Computed values

Task: estimate the rev-vdW-DF2 result for the RuO(CH2CHCHCH2)/Ru(10-15) adsorption system (remark: a bond is so stretched that an adsorbate may be little more than its pieces).
Answer: shortest bond between an Ru atom of the adsorbate and an Ru atom of the surface 2.46 angstrom, closest C(ads)–Ru(surf) contact 2.11 angstrom, closest O(ads)–Ru(surf) contact 2.02 angstrom, length of the longest C-C bond within the adsorbed species 1.45 angstrom and adsorbate Ru–O bond length 1.86 angstrom